| formula | space group | system | theory | remark | lowest optical phonon at the zone centre (negative if imaginary) [cm⁻¹] |
|---|---|---|---|---|---|
| indium gold cobalt antimonide (In3Au2Co2Sb3) | P3m1 | - | PBEsol | - | 37.62 |
| HfRhAgSn | F-43m | - | PBEsol | - | 97.50 |
| AgCuSb2Se4 | Pmn21 | - | MACE-MPA-0 (machine-learned potential) | - | 16.35 |
| Rb2MgCl2Br2 | I4/mmm | - | SevenNet-l3i5 (machine-learned potential) | - | 42.77 |
| P2S2Se | Immm | - | PET-OMat-S (machine-learned potential) | - | -234.1 |
| copper indium tin antimonide (Cu2In2SnSb) | R3m | - | PBEsol | - | 58.82 |
| C9H5F3MoO3 | P1 | - | HSE06+D3(BJ) | - | 33.43 |
| Bi3Te2S2 | C2/m | - | PET-MAD-S 1.6 (machine-learned potential) | doubtful: it relaxed to a cell whose proportions differ from the given one's by over 8% | 36.34 |
| Fe-Pt-Mn compound FePt2Mn | Pmmm | - | PBEsol | not the ground state | 90.81 |
| strontium calcium titanium oxide (SrCaTiO4) | Cmcm | - | MACE-MPA-0 (machine-learned potential) | - | -118.5 |
| barium magnesium silicide (BaMgSi) | P63/mmc | - | r2SCAN | - | 64.21 |
| La-Co-Bi compound La4CoBi2 | P21/m | - | SevenNet-l3i5 (machine-learned potential) | doubtful: it relaxed to a cell whose proportions differ from the given one's by over 8% | 29.16 |
| CS14 | R-3m | at 1.5 GPa | MACE-MPA-0+D3(BJ) (machine-learned potential) | doubtful: it relaxed to a cell whose proportions differ from the given one's by over 8% | 31.03 |
| CaMnCl6 | R-3 | - | PET-OMat-S (machine-learned potential) | - | 80.14 |
| C4Cl3CoO4Sn | R3 | - | HSE06+D3 | - | 46.55 |
| Zn-Nb-Au compound Zn3NbAu4 | P4/mmm | - | PBEsol | - | 42.82 |
| gold vanadium fluoride (AuVF6) | R-3 | - | PET-MAD-S 1.6+D3(BJ) (machine-learned potential) | - | 57.01 |
| cerium palladium arsenide (CePdAs2) | P4/nmm | - | PET-OMat-S (machine-learned potential) | - | 68.12 |
| Ti2MoGe2Si4 | C222 | - | PET-OMAD-S (machine-learned potential) | - | 126.6 |
| Cd-Au compound Cd6Au | R-3 | - | HSE06 | - | 34.07 |
| Au2Na2Rb2SbP | Pm | - | PET-MAD-S 1.6+D3(BJ) (machine-learned potential) | - | 48.20 |
| ruthenium iridium rhodium silicide (Ru4IrRhSi2) | P-4m2 | - | PET-OMat-S (machine-learned potential) | - | -168.8 |
| Ag4TeF2 | I4/mmm | - | SevenNet-l3i5+D3(BJ) (machine-learned potential) | - | -73.73 |
| PtGe3S4 | Pmmm | - | MACE-MPA-0 (machine-learned potential) | - | -123.5 |